DFT results

crystal & system & theory & remark & initial-state oxygen 1s core-electron binding energy minus its mean value in the film without defects [eV] & initial-state ΔBE(O 1s) vs. the same atom without the defect [eV] \\
\hline
low-density amorphous InGaZnO₄ (4.75 g/cm³) & O atom (bonded to 1 In, 1 Ga and 1 Zn; 2.51 Å from the defect) at interstitial H (charge +1; as a hydroxyl; nearest metals Ga at 2.6 Å, In at 2.8 Å, Ga at 2.9 Å, Zn at 3.0 Å and Zn at 3.4 Å) & r2SCAN & not checked against measurements; a learned potential made the glass; without the cell's charged background, about 0.2 eV higher per unit of positive charge; with the core hole its sign may differ & 0.00 & 0.09 \\